Crystal	System	Method	Remark	⁶⁷Zn quadrupolar coupling constant C$_{Q}$ [MHz]	net unpaired spin inside the atomic Voronoi polyhedron [electrons]
ZnO	defect pair of an O monovacancy and Na substituting for Zn (V$_{O}$–Na$_{Zn}$), charge 0, spin 1/2, about Cs symmetry, nucleus: Zn with 3 O at 1.93 Å, 3.36 Å from the atom with the most spin	PBEsol on HSE06 geometries	this charge is never the stable one	47.8	0.127